{"formula": "Pt", "sg": "Fm-3m", "case": "Si substituting for Pt, 1 in 27", "xc": "PBEsol", "remark": "doubtful", "ΔE_sub [eV]": -1.53}
{"formula": "BaCrS2", "sg": "P4/nmm", "case": "La substituting for Ba, 1 in 8", "xc": "mBEEF", "remark": "doubtful: it includes the strain energy of another functional's geometry", "ΔE_sub [eV]": 0.45}
{"formula": "MnCO3", "sg": "No. 13", "case": "substitutional B impurity at the C site (B_C), on 1 of 6 sublattice sites", "xc": "r²SCAN+rVV10", "remark": "not the ground state; doubtful: it includes the strain energy of another functional's geometry", "ΔE_sub [eV]": -2.36}
{"formula": "K2ScTlI6", "sg": "No. 146", "case": "substitutional Br impurity at the I site (Br_I) (site 2 of 2), on 1 of 24 sublattice sites", "xc": "r2SCAN", "ΔE_sub [eV]": -0.57}
{"formula": "reidite (ZrSiO4)", "sg": "I41/a", "case": "Sn substituting for Zr, 1 in 8", "xc": "PBEsol", "ΔE_sub [eV]": 6.22}
{"formula": "WPO5", "sg": "No. 15", "case": "substitutional Cl impurity at the O site (Cl_O) (site 2 of 3), on 1 of 20 sublattice sites", "xc": "r2SCAN", "ΔE_sub [eV]": 3.67}
{"formula": "thortveitite-type Mn2P2O7", "sg": "C2/m", "case": "Bi substituting for Mn, 1 in 8", "xc": "PBEsol", "remark": "not the ground state", "ΔE_sub [eV]": 2.19}
{"formula": "Ta2WMo3N4", "sg": "P4mm", "case": "O substituting for N (site 2 of 4), 1 in 16", "xc": "r²SCAN+rVV10", "ΔE_sub [eV]": -0.69}
{"formula": "rhombohedral MoS2", "case": "substitutional I impurity at the S site (I_S) (site 2 of 2), on 1 of 32 sublattice sites", "xc": "vdW-DF", "remark": "doubtful: it includes the strain energy of another functional's geometry", "ΔE_sub [eV]": 2.23}
{"formula": "Ba3Ru2NiO9", "sg": "No. 164", "case": "substitutional Ir impurity at the Ru site (Ir_Ru), on 1 of 4 sublattice sites", "xc": "mBEEF", "remark": "not the ground state; doubtful: it includes the strain energy of another functional's geometry", "ΔE_sub [eV]": 1.83}
{"formula": "Hf3N", "sg": "No. 167", "case": "substitutional Ti impurity at the Hf site (Ti_Hf), on 1 of 24 sublattice sites", "xc": "OFR2", "remark": "doubtful: it includes the strain energy of another functional's geometry", "ΔE_sub [eV]": 0.16}
{"formula": "B2 RhIn", "case": "substitutional Cd impurity at the Rh site (Cd_Rh), on 1 of 16 sublattice sites", "xc": "r²SCAN+rVV10", "ΔE_sub [eV]": 2.12}
{"formula": "Sr2InSn", "sg": "P21/m", "case": "La substituting for Sr (next to 4 In and 3 Sn), 1 in 16", "xc": "SOGGA", "remark": "doubtful: it includes the strain energy of another functional's geometry", "ΔE_sub [eV]": -0.12}
{"formula": "Mg5Zn2In", "sg": "No. 69", "case": "substitutional Cd impurity at the In site (Cd_In), on 1 of 4 sublattice sites", "xc": "HSE06", "ΔE_sub [eV]": 0.08}
{"formula": "Cu2ZnSnS4", "sg": "No. 82", "case": "substitutional Bi impurity at the S site (Bi_S), on 1 of 16 sublattice sites", "xc": "r²SCAN+D3(BJ)", "ΔE_sub [eV]": 2.65}
{"formula": "Ga2S2Te", "sg": "No. 109", "case": "substitutional Se impurity at the Te site (Se_Te), on 1 of 6 sublattice sites", "xc": "r2SCAN", "ΔE_sub [eV]": -0.35}